First-principles data

crystal; space group; system; functional; result
zinc blende Si0.5Ge0.5; -; at 4 GPa; GGA-PBE; computed minimum direct band gap 2.018 eV
In4PAs3; R3m; +4.5% biaxial strain in the (0001) plane; GGA-PBEsol; cell volume per atom 29 Å³/atom